Simulation summary

Q: What does HSE give for substitutional zinc (Zn_Si) in silicon-I (charge -1, spin 1/2, about Cs symmetry, nucleus: Si with 4 Si at 2.35 to 2.36 Å, 3.8 Å from the atom with the most spin) (remark: the isotropic part lacks core polarization)?
A: The A_iso(²⁹Si) is -14.4 MHz and the ²⁹Si dipolar hyperfine coupling T (A∥ = a_iso + 2T) is -4.46 MHz.

Q: What does DD-PBE0 on HSE06 geometries give for hydrogen at an interstitial site neighboring a carbon monovacancy (H_i–V_C) in β-silicon carbide (3C polytype, charge 0, spin 1/2, about C2v symmetry, nucleus: Si with 3 C at 1.88 to 1.97 Å, 3.18 Å from the atom with the most spin, mean of 2 alike) (remark: the isotropic part lacks core polarization)?
A: The A_iso(²⁹Si) is 8.61 MHz and the ²⁹Si dipolar hyperfine coupling T (A∥ = a_iso + 2T) is 1.11 MHz.